Within HSE06, Li₂Ti₂NiPdIn₂ in P-4m2 is found to have a calculated band gap of 0.6 eV. Within r²SCAN+U, with HSE06's ε∞, ferric titanate in P-1 is found to have a highest vibration at Γ, with the longitudinal shift of 802 cm⁻¹ and a largest principal refractive index of 2.47.